Formula	Symmetry	System	Functional	Result
tetragonal ordered Hg₀.₅Zn₀.₅Te	#115	-	DFT-PBEsol	lattice parameter a 4.439 Å; unit-cell parameter c 6.314 Å
rhombohedral Ag1 Br2 Na1	#166	S at the Br position, 1 in 14	PW91	net μ_spin per cell 0.999 μ_B; largest on-site spin moment 0.310 μ_B